First-principles data

According to r²SCAN, MnCoB2 in Pmn2_1 has a normalized volume derivative of the magnetic moment, (V/M)(dM/dV) of 2.47 and a bulk modulus of 254 GPa.